DFT results

r²SCAN+rVV10 run on Hf2Zr4SiBr12 [P-1], (10-3) surface (remark: perhaps lowered by a distortion) finished: surface energy σ = 0.27 J/m²
r²SCAN run on (110) Ga4BeMg4 surface [C2/m] finished: surface energy σ = 0.83 J/m²